DFT results

| Crystal | Space group | Method | Remark | Result |
|---|---|---|---|---|
| K3LaBr6 | C2/m | PBEsol | - | calculated direct gap Eg,dir 4.085 eV |
| Ba2SeF2 | I4/mmm | HSE06 | doubtful | hole conductivity effective mass (directional harmonic mean) 1.060 m_0 |
| NbZrGe2As2 | P4mm | HSE06 | - | calculated Eg 0.00 eV |
| GdAlO3 (gadolinium orthoaluminate) | R-3c | HSE06+BSE | doubtful | lowest direct exciton binding energy 1.000 eV; lowest optically allowed excitonic transition energy 5.517 eV; refractive index n at 589 nm with electron-hole interaction 1.950 |
| Ga2AlAs3 | Cmc21 | r2SCAN+D3(BJ) | - | calculated Eg 1.37 eV |
| WRhPtNi | I-4m2 | optB86b-vdW | - | density of electronic states g(E) within roughly 0.2 eV on either side of the Fermi level 0.656 states/eV per atom; mean Fermi velocity ⟨vF⟩ 3.965 10⁵ m/s |
| Rb2TaCl3F | Immm | HSE06 | - | calculated Eg 0.00 eV |
| TiMoHfC3 | P3m1 | sX-LDA | - | density of electronic states g(E) within roughly 0.4 eV on either side of the Fermi level 0.301 states/eV per atom |